DFT results

GGA-PBEsol run on 16-formula-unit anatase TiO2 cell containing 1 substitutional La_Ti and 1 interstitial Li_i, most stable configuration found, fully relaxed cell, P1 symmetry, ideal anatase axes with a ≤ b (remark: the same calculation in r2SCAN+rVV10 missed its lab check; the cell is polar, so this may be a frozen ferroelectric's response) finished: soft-mode frequency along the a axis = 231 1/cm, soft-mode frequency (E ∥ b) = 224 1/cm, soft TO mode frequency for E ∥ c = 297 1/cm, soft-mode fraction of the ionic dielectric constant along a = 0.37, soft-mode dielectric strength normalised to the sum over all polar phonons (E ∥ b) = 0.43, c-axis soft-mode contribution normalized to the c-axis ionic dielectric constant = 0.19
DFT-LDA run on (Sc, Nb) co-doped BaTiO3 perovskite (1 Sc and 1 Nb on Ti sites per 8 f.u.), zero-stress geometry with Cm symmetry, lowest-energy atomic arrangement found, axes chosen so that apc ≤ bpc ≤ cpc (remark: the same calculation in r2SCAN+rVV10 missed its lab check; the cell is polar, so this may be a frozen ferroelectric's response) finished: soft-mode frequency along the a axis = 118 1/cm, soft-mode frequency (E ∥ b) = 118 1/cm, soft TO mode frequency for E ∥ c = 159 1/cm, soft-mode fraction of the ionic dielectric constant along a = 0.23, soft-mode dielectric strength normalised to the sum over all polar phonons (E ∥ b) = 0.23, c-axis soft-mode contribution normalized to the c-axis ionic dielectric constant = 0.17
r²SCAN+rVV10 run on perovskite BaZrO3 with 2 La for Ba and 1 Ba vacancy in 8 formula units, lowest arrangement found, stress-free, space group Pm, pseudocubic axes a ≤ b ≤ c (remark: this method missed its lab check; the cell is polar, so this may be a frozen ferroelectric's response) finished: soft-mode frequency along the a axis = 124 1/cm, soft-mode frequency (E ∥ b) = 42 1/cm, soft TO mode frequency for E ∥ c = 224 1/cm, soft-mode fraction of the ionic dielectric constant along a = 0.14, soft-mode dielectric strength normalised to the sum over all polar phonons (E ∥ b) = 0.38, c-axis soft-mode contribution normalized to the c-axis ionic dielectric constant = 0.12
GGA-PBEsol run on Na/Ta co-doped BaTiO3 perovskite (2 Na replacing Ba and 2 Ta replacing Ti per 8 f.u.), a single stress-free quasirandom cell with Cm symmetry, pseudocubic lattice constants a ≤ b ≤ c (remark: the same calculation in r2SCAN+rVV10 missed its lab check; the cell is polar, so this may be a frozen ferroelectric's response) finished: soft-mode frequency along the a axis = 85 1/cm, soft-mode frequency (E ∥ b) = 85 1/cm, soft TO mode frequency for E ∥ c = 87 1/cm, soft-mode fraction of the ionic dielectric constant along a = 0.13, soft-mode dielectric strength normalised to the sum over all polar phonons (E ∥ b) = 0.13, c-axis soft-mode contribution normalized to the c-axis ionic dielectric constant = 0.20
DFT-LDA run on (In + Sb)-doped rutile TiO2 (16-f.u. cell, Ti sites substituted with 1 In and 1 Sb), lowest-energy ordering among those sampled, stress-free, SG Fmm2, parent rutile axes labelled so that a ≤ b (remark: the same calculation in r2SCAN+rVV10 missed its lab check; the rutile cell can't hold a distortion that may lower it; functionals disagree on whether it's polar; the cell is polar, so this may be a frozen ferroelectric's response; undoped rutile TiO2 comes out much too soft) finished: soft-mode frequency along the a axis = 26 1/cm, soft-mode frequency (E ∥ b) = 26 1/cm, soft TO mode frequency for E ∥ c = 57 1/cm, soft-mode fraction of the ionic dielectric constant along a = 0.57, soft-mode dielectric strength normalised to the sum over all polar phonons (E ∥ b) = 0.57, c-axis soft-mode contribution normalized to the c-axis ionic dielectric constant = 0.64
DFT-LDA run on perovskite BaTiO3 with 1 Bi for Ba and 1 Na for Ba in 8 formula units, lowest arrangement found, stress-free, space group P4mm, pseudocubic axes a ≤ b ≤ c (remark: the same calculation in r2SCAN+rVV10 missed its lab check; functionals give different space groups; the cell is polar, so this may be a frozen ferroelectric's response) finished: soft-mode frequency along the a axis = 50 1/cm, soft-mode frequency (E ∥ b) = 50 1/cm, soft TO mode frequency for E ∥ c = 176 1/cm, soft-mode fraction of the ionic dielectric constant along a = 0.67, soft-mode dielectric strength normalised to the sum over all polar phonons (E ∥ b) = 0.67, c-axis soft-mode contribution normalized to the c-axis ionic dielectric constant = 0.24
r²SCAN+rVV10 run on anatase TiO2 co-doped with 1 Zn and 1 W on Ti sites per 16 formula units, lowest-energy ordering found, stress-free Pmm2 structure, ideal anatase setting with a ≤ b (remark: this method missed its lab check) finished: soft-mode frequency along the a axis = 120 1/cm, soft-mode frequency (E ∥ b) = 244 1/cm, soft TO mode frequency for E ∥ c = 324 1/cm, soft-mode fraction of the ionic dielectric constant along a = 0.26, soft-mode dielectric strength normalised to the sum over all polar phonons (E ∥ b) = 0.61, c-axis soft-mode contribution normalized to the c-axis ionic dielectric constant = 0.16
r²SCAN+rVV10 run on Sn-doped BaZrO3 perovskite (6 Sn replacing Zr per 8 f.u.), single SQS cell, stress σ = 0, SG P4/mmm, pseudocubic setting with a ≤ b ≤ c (remark: this method missed its lab check) finished: soft-mode frequency along the a axis = 131 1/cm, soft-mode frequency (E ∥ b) = 131 1/cm, soft TO mode frequency for E ∥ c = 130 1/cm, soft-mode fraction of the ionic dielectric constant along a = 0.35, soft-mode dielectric strength normalised to the sum over all polar phonons (E ∥ b) = 0.35, c-axis soft-mode contribution normalized to the c-axis ionic dielectric constant = 0.30
GGA-PBEsol run on perovskite CaTiO3 with 1 Sc for Ti and 1 interstitial H in 8 formula units, lowest arrangement found, stress-free, space group P1, pseudocubic axes a ≤ b ≤ c (remark: the same calculation in r2SCAN+rVV10 missed its lab check; the cell is polar, so this may be a frozen ferroelectric's response) finished: soft-mode frequency along the a axis = 126 1/cm, soft-mode frequency (E ∥ b) = 65 1/cm, soft TO mode frequency for E ∥ c = 150 1/cm, soft-mode fraction of the ionic dielectric constant along a = 0.30, soft-mode dielectric strength normalised to the sum over all polar phonons (E ∥ b) = 0.76, c-axis soft-mode contribution normalized to the c-axis ionic dielectric constant = 0.10
r²SCAN+rVV10 run on (Mg, W) co-doped CaTiO3 perovskite (1 Mg and 1 W on Ti sites per 8 f.u.), minimum-energy configuration among those sampled, fully optimized, P1 symmetry, a ≤ b ≤ c in pseudocubic notation (remark: this method missed its lab check; the cell is polar, so this may be a frozen ferroelectric's response) finished: soft-mode frequency along the a axis = 108 1/cm, soft-mode frequency (E ∥ b) = 57 1/cm, soft TO mode frequency for E ∥ c = 57 1/cm, soft-mode fraction of the ionic dielectric constant along a = 0.11, soft-mode dielectric strength normalised to the sum over all polar phonons (E ∥ b) = 0.13, c-axis soft-mode contribution normalized to the c-axis ionic dielectric constant = 0.53
r²SCAN+rVV10 run on Y/Al co-doped BaTiO3 perovskite (1 Y replacing Ba and 1 Al replacing Ti per 8 f.u.), a single stress-free quasirandom cell with Cm symmetry, pseudocubic lattice constants a ≤ b ≤ c (remark: this method missed its lab check; the cell is polar, so this may be a frozen ferroelectric's response) finished: soft-mode frequency along the a axis = 74 1/cm, soft-mode frequency (E ∥ b) = 74 1/cm, soft TO mode frequency for E ∥ c = 74 1/cm, soft-mode fraction of the ionic dielectric constant along a = 0.18, soft-mode dielectric strength normalised to the sum over all polar phonons (E ∥ b) = 0.18, c-axis soft-mode contribution normalized to the c-axis ionic dielectric constant = 0.24
GGA-PBEsol run on 1 Zr_Mg + 1 V_Mg in 16-formula-unit rock-salt MgO, most favorable arrangement found, cell and ions relaxed, space group I4/mmm, referred to pseudo-cubic axes a ≤ b ≤ c (remark: the same calculation in r2SCAN+rVV10 missed its lab check) finished: soft-mode frequency along the a axis = 254 1/cm, soft-mode frequency (E ∥ b) = 254 1/cm, soft TO mode frequency for E ∥ c = 275 1/cm, soft-mode fraction of the ionic dielectric constant along a = 0.13, soft-mode dielectric strength normalised to the sum over all polar phonons (E ∥ b) = 0.13, c-axis soft-mode contribution normalized to the c-axis ionic dielectric constant = 0.41
r²SCAN+rVV10 run on Cd-doped SrZrO3 perovskite (1 Cd replacing Sr per 8 f.u.), zero stress, Pm, pseudocubic a ≤ b ≤ c (remark: this method missed its lab check; the cell is polar, so this may be a frozen ferroelectric's response) finished: soft-mode frequency along the a axis = 193 1/cm, soft-mode frequency (E ∥ b) = 70 1/cm, soft TO mode frequency for E ∥ c = 148 1/cm, soft-mode fraction of the ionic dielectric constant along a = 0.20, soft-mode dielectric strength normalised to the sum over all polar phonons (E ∥ b) = 0.10, c-axis soft-mode contribution normalized to the c-axis ionic dielectric constant = 0.13
r²SCAN+rVV10 run on Sc/F co-doped BaZrO3 perovskite (1 Sc replacing Zr and 1 F replacing O per 8 f.u.), unstressed, most stable arrangement identified, Pm space group, pseudo-cubic notation with a ≤ b ≤ c (remark: this method missed its lab check; the cell is polar, so this may be a frozen ferroelectric's response; its symmetry isn't settled) finished: soft-mode frequency along the a axis = 115 1/cm, soft-mode frequency (E ∥ b) = 117 1/cm, soft TO mode frequency for E ∥ c = 109 1/cm, soft-mode fraction of the ionic dielectric constant along a = 0.38, soft-mode dielectric strength normalised to the sum over all polar phonons (E ∥ b) = 0.37, c-axis soft-mode contribution normalized to the c-axis ionic dielectric constant = 0.48